o-hafnium oxide [#29], F–Sc complex (F(O)–Sc(Hf)), charge -1, spin 1/2, on the O site with 3 Hf at a mean 2.10 Å, about C1 symmetry, nucleus: Hf with 7 O at 2.06 to 2.25 Å, 3.44 Å from the atom with the most spin / r2SCAN on HSE06 geometries (remark: hardly checked against measurements for such a metal; this charge is never the stable one; the electron may be partly the host's own; the orbital term is left out, and may be large; the isotropic part lacks core polarization) / isotropic ¹⁷⁷Hf hyperfine coupling a -14.0 MHz / axial ¹⁷⁷Hf hyperfine coupling b (A∥ = a + 2b) 1.58 MHz